DFT results

Crystal; Symmetry; Theory; Result
Th-Co-Tl compound Th₆CoTl₂; P-62m; r2SCAN meta-GGA; resistivity–mean free path product along the worst axis 25.1 ×10⁻¹⁶ Ω m²
defect chalcopyrite cadmium aluminum selenide; -; r2SCAN+rVV10; "main component Vzz of the EFG tensor at Cd 2.90 ×10²¹ V/m²; ηQ(Cd) 0.00; main component Vzz of the EFG tensor at Se -13.1 ×10²¹ V/m²; ηQ(Se) 0.41"
Ba2UPuO6; I4/m; r2SCAN+U; mass density 8.27 g/cm3
Ca-Cu-Ga compound Ca₂Cu₇Ga₃; P2/m; r2SCAN meta-GGA; "electron occupation of the 3d subshell per copper atom 9.8; centre of gravity of the occupied Cu 3d states with respect to the Fermi energy -3.20 eV; electron occupation of the 4s subshell per gallium atom 1.3; centre of gravity of the occupied Ga 4s states with respect to the Fermi energy -6.80 eV; electron occupation of the 4p subshell per gallium atom 2.9; centre of gravity of the occupied Ga 4p states with respect to the Fermi energy -3.15 eV"
Ta-Cu-Zn compound TaCu₅Zn₄; P4/mmm; r2SCAN meta-GGA; "rigidity modulus 50.2 GPa; Young's modulus 135 GPa; Poisson coefficient 0.35; mass density 9.78 g/cm3; incompressibility K 146 GPa; universal elastic anisotropy (AU) 4.5"
AuTe2F; Cm; r2SCAN+rVV10; "electron occupation of the 2p subshell per fluorine atom 5.6; centre of gravity of the occupied F 2p states with respect to the Fermi energy -4.72 eV"
silver chromium thiophosphate; P2/c; r2SCAN+rVV10; "average Bader volume per Ag atom 18.2 Å^3; average Bader volume per Cr atom 9.8 Å^3; average Bader volume per P atom 10.6 Å^3; average Bader volume per S atom 25.6 Å^3"
Ba₂Bi₂Se₅ (barium bismuth selenide); P-3m1; r2SCAN shifted to the HSE06 gap+SOC; "calculated excess of the optical onset over the energy gap 0.04 eV; photon energy hν at the 10 per micron onset of direct absorption 1.65 eV; α_dir(589 nm) 20 per μm; limiting efficiency of a 0.5-micrometre-thick solar cell based on the direct absorption spectrum 15.0 %"